## paraelectric NbLiO3
PET-OMat-S (machine-learned potential) results
structural energy difference relative to the R3c form: 27.05 meV atom⁻¹

## TaLiO3 (space group Cmcm)
DFT (PBEsol) results
structural energy difference relative to the R3c form: 189.0 meV atom⁻¹

## TiRuO3 (space group R-3)
revTPSS results
remark: doubtful: it includes the strain energy of another functional's geometry
structural energy difference relative to the R3c form: 122.1 meV atom⁻¹